We ran r2SCAN on r2SCAN+rVV10 geometries on a surface Ge atom (bonded to H and 3 Ge; 0.7 Å below the adsorbate-free surface's top heavy atom) beside intact adsorbed SiHMe3 on clean Ge(100)-p(2×2) with buckled dimers (coverage 0.78 per nm²) and found that its ground-state q_Bader(Ge) is 0.13 e and its Bader atomic charge q(Ge) in the core-hole final state, hole charge counted is -0.09 e.